First-principles data

compound; space group; system; method; adsorption energy of intact H2O (r²SCAN) [eV]
Sn5Cu6Dy3 (011) surface; Immm, #71; -; DFT-r2SCAN; -0.98
BaAg12; I4/mmm; (101) surface; DFT-r2SCAN; -0.74
MgCoSi2; Cmcm; (010) surface; DFT-r2SCAN; -1.03
SnGaPd (111) surface; F-43m, #216; -; DFT-r2SCAN; -0.41
Ti6NiN4 (130) surface; Cmcm, #63; -; DFT-r2SCAN; -0.84
Ac5Te7 (001) surface; C2/m, #12; -; DFT-r2SCAN; -1.03
GaCo4Fe3 (100) surface; P4/mmm, #123; -; DFT-r2SCAN; -0.50
Co2Tb3Ge4 (001) surface; C2/m, #12; -; DFT-r2SCAN; -0.91